Computed values

Within DFT-r2SCAN, RbBaAs (space group P-62m) (same cell size and shape as KBaAs) is found to have a shear modulus (Hill average) of 10.83 GPa, a Young's modulus (Hill average) of 29.24 GPa, an elastic constant C11 of 46.56 GPa, an elastic constant C12 of 30.68 GPa and an elastic constant C13 of 20.86 GPa.
ZrSi2-type hafnium digermanide (uniaxially strained by +3% along [100], zero transverse strain) was studied in DFT-PBEsol, where its density of states within about 0.2 eV of the Fermi level equals 0.279 states/eV per atom, its energy relative to the unstrained cell equals 9.368 meV/atom and its uniaxial stress, positive in tension equals 5.846 GPa.
niccolite (nickel arsenide) (ε_biax = +0.75% in the (0001) plane) was studied in DFT-PBEsol, where its lowest optical phonon at the zone centre (negative if imaginary) equals 108.5 cm⁻¹.
Within DFT (LDA), FeIr3 (space group Pm-3m) (+1.6% uniaxial strain along [001]) is found to have a net magnetic moment of 0.00 μB/atom.
Within PET-OMAD-S (machine-learned potential), PbSi3CGe3 (space group P3m1) is found to have an elastic constant C44 of 36.47 GPa, a Poisson's ratio (Hill average) of 0.254, a longitudinal speed of sound in a polycrystal of 5.071 km/s, a transverse speed of sound in a polycrystal of 2.912 km/s and an elastic Debye temperature of 352.1 K.
HfAu4Ag (space group C2/m) was studied in GAM, where its volume equals 19.1 Å³/atom.
tetragonal silicon disulfide (applied [110]–[001] shear of +1.2%) was studied in DFT-HSE06, where its computed band gap equals 4.28 eV.
Within DFT-HSE06, Cs2BaGe2Te4 (space group C2/m) (same cell size and shape as Cs2BaSn2Te4) is found to have a computed smallest direct gap of 1.143 eV.